DFT results

Formula & Space group & System & Method & Remark & Formation energy per atom [eV/atom] \\
\hline
GeSc2Se2Te2 & - & sheet & RPBE & doubtful: it includes the strain energy of another functional's geometry & -1.05 \\
ordered NbW0.5Mo0.5Se4 & Imm2, #44 & - & optB88-vdW & doubtful: it includes the strain energy of another functional's geometry & -0.73 \\
BaHfH6 & R-3m, #166 & - & PBE & - & -0.18 \\
CdFeO2 & P4/mmm & - & RPBE & - & -0.80 \\
MoVC2 & P-3m1 & - & PBE & - & -0.11 \\
Sr2RuNbO6 & I4/m & - & SCAN & doubtful: it includes the strain energy of another functional's geometry & -2.77 \\
ordered NbSSe0.5Te0.5 & P3m1, #156 & - & LAK & doubtful: it includes the strain energy of another functional's geometry & -0.83 \\
PtPd2NiSi4 & Pm & - & LDA & - & -0.64 \\
Ti3Si3S2O2 & C2, #5 & - & PBE & - & -1.04 \\
Zr3C2 & P63/mmc & - & PBEsol & - & -0.79 \\
Ta3Ti2C5 & C2/m, #12 & - & rev-vdW-DF2 & doubtful: it includes the strain energy of another functional's geometry & -0.85 \\
ordered In0.5Ga0.5P & P3m1, #156 & - & MACE-MPA-0+D3(BJ) (machine-learned potential) & - & -0.26 \\
TiSiC2 & P6_3mc, #186 & - & r2SCAN & - & -0.26 \\
ordered Sc0.5In0.5N & P-3m1, #164 & - & PET-MAD-S 1.6 (machine-learned potential) & - & -1.08 \\
Sc5PtSb3 & P6_3/mcm, #193 & - & LDA & doubtful: it includes the strain energy of another functional's geometry & -0.98 \\
ZnSiSb2 & P4/mmm, #123 & - & MACE-MPA-0 (machine-learned potential) & doubtful: it relaxed to a cell whose proportions differ from the given one's by over 8% & 0.36 \\